Simulation summary

- Ti$_{3}$GaAl$_{2}$ [Cmmm]: GGA-PBEsol v$_{L}$ (polycrystal) 6.818 km/s, v$_{t}$ (polycrystal) 3.927 km/s, Θ$_{D}$ (elastic) 520.4 K
- Ti3Mo2Zn [Cmmm]: GGA-PBEsol v$_{L}$ (polycrystal) 5.748 km/s, v$_{t}$ (polycrystal) 2.874 km/s, Θ$_{D}$ (elastic) 387.8 K
- RhCo$_{7}$ [Fm$\bar{3}$m]: PET-OMat-S (machine-learned potential) v$_{L}$ (polycrystal) 5.496 km/s, v$_{t}$ (polycrystal) 3.082 km/s, Θ$_{D}$ (elastic) 453.5 K
- Pd$_{3}$InC [Pm$\bar{3}$m]: SevenNet-l3i5 (machine-learned potential) v$_{L}$ (polycrystal) 4.411 km/s, v$_{t}$ (polycrystal) 1.489 km/s, Θ$_{D}$ (elastic) 204.3 K